[ωB97M-V/SMD//B3LYP-D4 with no outer waters] [Co(H2PO2)(H2O)5]+ in water, octahedral, quartet, ligand bound by 1 O; ligand, in any protonation state: hypophosphite: Co–O(ligand) WBI = 0.21, lowest Co–O(H2O) WBI = 0.15, largest Co–water Wiberg bond order = 0.16